{"compound": "Pt2SnBi intermetallic", "space_group": "No. 187", "method": "HSE06", "DOS within ~0.4 eV of EF [states/eV per atom]": 0.353}